DFT results

Compound & Symmetry & Case & Method & Remark & Si-29 contact hyperfine constant [MHz] & Anisotropic ²⁹Si hyperfine constant b (A∥ = a + 2b) [MHz] \\
\hline
diamond cubic Si & Fd-3m & Pt on Si's site, charge +1, spin 1/2, about C3v symmetry, nucleus: Si with 4 Si at 2.35 to 2.36 Å, 5.88 Å from the atom with the most spin, mean of 3 alike & hybrid DFT (HSE06) & the isotropic part lacks core polarization & -4.59 & -1.37 \\